{"formula": "Re diffusion along the bcc W Σ3[1-10](112) STGB", "xc": "DFT-r2SCAN", "remark": "this method missed its lab check", "Arrhenius activation energy for diffusion along [1-10], including any point-defect formation term [eV]": 4.92, "Arrhenius activation energy for diffusion along [11-1], including any point-defect formation term [eV]": 4.73, "activation energy in the easiest direction minus the bulk value [eV]": -0.58, "segregation-corrected activation energy difference, Qgb + E_seg − Q_bulk (easiest direction) [eV]": -0.83}
{"formula": "Sn diffusing along the (11-21)[1-100] STGB of hcp Ru", "xc": "DFT-PBEsol", "remark": "the same calculation in r2SCAN missed its lab check", "Arrhenius activation energy for diffusion along [1-100], including any point-defect formation term [eV]": 3.41, "Arrhenius activation energy for diffusion along [11-2-6], including any point-defect formation term [eV]": 3.41, "activation energy in the easiest direction minus the bulk value [eV]": -1.65, "segregation-corrected activation energy difference, Qgb + E_seg − Q_bulk (easiest direction) [eV]": -2.20}